Calculations on a (010)-oriented surface of orthorhombic zinc silicon nitride (Pna21) (slab thickness = 12.5 Å) with DFT (LDA) yield an electron affinity of 3.44 eV. With DFT-PBEsol, we obtain for a (110)-oriented surface of Sc4InN5 (I4/mmm) (slab thickness = 4.5 Å) an electron affinity of 2.66 eV. Calculations on Nb on the Ti site (Nb_Ti) in a sheet of CdTiCl6 (1 out of 4) with DFT-PBE yield an electron affinity of 5.56 eV. Calculations on a (11-20)-oriented surface of GaScN2 (R3m) (slab thickness = 9.9 Å) with DFT (r2SCAN) yield an electron affinity of 2.33 eV.